Computed values

| Crystal | System | Theory | Remark | Result |
|---|---|---|---|---|
| InGaZnO₄ with an amorphous structure | Ga atom (neighbours O at 1.75, 1.76 and 1.79 Å; nearest metal Ga at 3.04 Å; 2.08 Å from the defect) at an O vacancy (charge +2; the missing O was bonded to 2 Ga and 1 Zn; nearest metals Zn at 1.9 Å, Ga at 2.1 Å, Ga at 2.7 Å, In at 3.6 Å and Ga at 3.8 Å) | LAK on r2SCAN geometries | such values missed their lab check; a learned potential made the glass; includes a lasting rearrangement of the glass | gallium-71 quadrupolar coupling C_Q 66.2 MHz; quadrupolar asymmetry 0.20 |
| amorphous In-Ga-Zn oxide (In:Ga:Zn = 4:2:3) | Ga atom (bonded to 4 O at 1.84 to 1.86 Å), defect-free, quenched sample 6 | LAK on r2SCAN geometries | such values missed their lab check; a learned potential made the glass | gallium-71 quadrupolar coupling C_Q 16.2 MHz |
| amorphous In-Ga-Zn oxide (In:Ga:Zn = 3:1:1) | Ga atom (bonded to 5 O at 1.85 to 2.16 Å), defect-free, quenched sample 2 | r2SCAN | such values missed their lab check; a learned potential made the glass | gallium-71 quadrupolar coupling C_Q -16.3 MHz; quadrupolar asymmetry 0.79 |
| amorphous Ga-Zn oxide (Ga:Zn = 1:5) | Ga atom (bonded to 4 O; 3.32 Å from the defect) at interstitial H (charge -1; as H on metal; nearest metals Zn at 1.6 Å, Zn at 1.8 Å, Zn at 2.6 Å, Ga at 2.9 Å and Zn at 3.2 Å) | HSE06 on r2SCAN geometries | such values missed their lab check; a learned potential made the glass; usually not the lowest form at this charge | gallium-71 quadrupolar coupling C_Q -13.4 MHz |